We ran rSCAN on Hg substituting for Cd in cubic perovskite CsCdF3 [Pm-3m] (1 in 8) (remark: doubtful: it includes the strain energy of another functional's geometry) and found that its ΔE_sub is 2.63 eV.

When bromine-site tellurium (TeBr) in matlockite-type PbFBr (1 of 8 replaced) is calculated with PBE (remark: doubtful: it includes the strain energy of another functional's geometry), the ΔE_sub is 2.59 eV.

We ran r2SCAN on germanium-site lead (PbGe) in Co3PdGeSi3 [R3] (1 of 4 replaced) and found that its ΔE_sub is 2.32 eV.

We ran LDA on tellurium-site iodine (ITe) (site 1 of 4) in NbWSe2Te2 [P3m1] (1 of 12 replaced) (remark: doubtful: it includes the strain energy of another functional's geometry) and found that its ΔE_sub is 0.29 eV.

We ran PBE on indium-site zinc (ZnIn) in Au3AgIn [P3m1] (1 of 6 replaced) (remark: doubtful) and found that its ΔE_sub is 0.32 eV.

When scandium-site cadmium (CdSc) in LuScSi2O7 [C2] (1 of 4 replaced) is calculated with PBE, the ΔE_sub is 8.04 eV.

When Ni substituting for Fe (12-fold site) in Fe2As [P4/nmm] (1 in 16) is calculated with MACE-MPA-0 (machine-learned potential), the ΔE_sub is -0.14 eV.

When indium-site cadmium (CdIn) in zinc-blende InSb [F-43m] (1 of 16 replaced) is calculated with r2SCAN, the ΔE_sub is 0.49 eV.